Calculated properties

r2SCANh predicts that La3BN4 (Cmc21) has a net spin moment of 0.00 μ_B/atom.

r2SCAN meta-GGA predicts that NaNbO2 (P63/mmc) has a net spin moment of 0.00 μ_B/atom.

r2SCAN meta-GGA predicts that TiMnAs (P4/nmm) has a net spin moment of 0.63 μ_B/atom.

DFT (PBE) gives Nb7Sb (P4/mmm, No. 123) a net spin moment of 0.00 μ_B/atom.

r2SCAN meta-GGA gives Ag3Sb (Pmm2, No. 25) a net spin moment of 0.00 μ_B/atom.

DFT (PBE) gives FeScSi (Pnma, No. 62) a net spin moment of 0.00 μ_B/atom.

DFT (PBE) predicts that AuAgCs2 (Amm2, No. 38) has a net spin moment of 0.00 μ_B/atom.

r2SCAN meta-GGA gives ordered Cs0.5Na0.5Sn (Pbca, No. 61) a net spin moment of 0.00 μ_B/atom.

r2SCAN+rVV10 gives BeRbP (Cmcm, No. 63) a net spin moment of 0.00 μ_B/atom.

r2SCAN+rVV10 predicts that Y2FeC4 (Ibam) has a net spin moment of 0.00 μ_B/atom.

r2SCAN+rVV10 predicts that Li2NaAs (P6_3mc, No. 186) has a net spin moment of 0.00 μ_B/atom.

r2SCAN+U predicts that Fr9Mn2O2F9 (Imm2) has a net spin moment of 0.00 μ_B/atom.

r2SCAN+rVV10 gives LaBaPS (Pnma, No. 62) a net spin moment of 0.00 μ_B/atom.

DFT (PBEsol) predicts that Pb2TlSm (P4/mmm, No. 123) (remark: 4f moments left out) has a net spin moment of 0.00 μ_B/atom.

DFT (PBE) predicts that ReV (Pm-3m, No. 221) has a net spin moment of 0.00 μ_B/atom.

r2SCAN meta-GGA gives VNiKO4 (Pna2_1, No. 33) a net spin moment of 0.00 μ_B/atom.